First-principles data

At the DFT (r2SCAN) level, a (0 0 1)-oriented surface of NiV2O6 (nickel(II) metavanadate) (C2/c, monoclinic) (5.3 Å slab) shows a surface energy of 0.73 J/m2.

According to SevenNet-0 (machine-learned potential), Nb4Pd5Pt (Amm2) has a bulk modulus of 185 GPa.